Calculated properties

cubic PuCmFe₄ (space group F4̄3m)
functional: r²SCAN
formation enthalpy: 0.03 eV/atom

tetragonal Hf₂ScAuBa₆Ge₂O₁₈ (space group I4/mmm)
functional: r²SCAN
formation enthalpy: -2.79 eV/atom

Ni2GaO4 (space group Fd-3m)
functional: r²SCAN+U
formation enthalpy: -1.50 eV/atom

monoclinic Zr₃InN₅ (space group Cm)
functional: r²SCAN
formation enthalpy: -1.34 eV/atom

orthorhombic Sc₂MgO₄ (space group Cmc2₁)
functional: r²SCAN
formation enthalpy: -3.53 eV/atom

monoclinic In₅As₄P (space group P2₁)
functional: r²SCAN+rVV10
formation enthalpy: -0.35 eV/atom

monoclinic NiTa₂O₄Se₂ (space group C2/c)
functional: r²SCAN
formation enthalpy: -2.09 eV/atom

tetragonal In₂HgGeAs₄ (space group I4̄2m)
functional: r²SCAN
formation enthalpy: -0.19 eV/atom

trigonal Ge₂Te₃ (space group P3̄1m)
functional: r²SCAN+rVV10
formation enthalpy: -0.02 eV/atom

tetragonal InTi (space group P4/mmm)
functional: PBEsol
formation enthalpy: -0.22 eV/atom

Nb2SeO6 (space group P1)
functional: r²SCAN+rVV10
formation enthalpy: -2.38 eV/atom

AuSn5Ge (space group R-3m)
functional: r²SCAN
formation enthalpy: 0.00 eV/atom

trigonal Ti₆NH (space group P3̄1c)
functional: r²SCAN
formation enthalpy: -0.61 eV/atom

tetragonal Hg₅Pd₃Te (space group P4̄m2)
functional: r²SCAN+rVV10
formation enthalpy: -0.16 eV/atom

monoclinic Bi₃S₅ (space group P2₁/m)
functional: r²SCAN+rVV10
formation enthalpy: -0.41 eV/atom

orthorhombic GeSeS₃ (space group C222₁)
functional: r²SCAN+rVV10
formation enthalpy: -0.17 eV/atom